Formula	Space group	Theory	Lowest optic-mode frequency ω$_{opt}$,min [cm⁻¹]	Highest Γ-point phonon frequency without LO–TO splitting [cm⁻¹]
La4BC5	P4/mmm	DFT (r2SCAN)	-22	1506